First-principles data

| Crystal | Symmetry | Functional | Result |
|---|---|---|---|
| SrMo2O4 | P21/m, No. 11 | r²SCAN | energy of formation -2.20 eV per atom |
| LaSbAs2 | Cm, No. 8 | r2SCAN+rVV10 | density 6.48 g/cm³; energy above competing phases 22 meV/atom; cohesive energy 4.20 eV/atom; states at Fermi level 0.01 per eV per atom |
| Li2CrNb2S6 | P-3m1, No. 164 | r2SCAN+rVV10, by a search for non-collinear orders | net moment with spins free to turn 0.00 μB per formula unit |
| Cu3PdSbSe5 | P21/m, No. 11 | HSE06+D3 | energy of formation -0.23 eV per atom |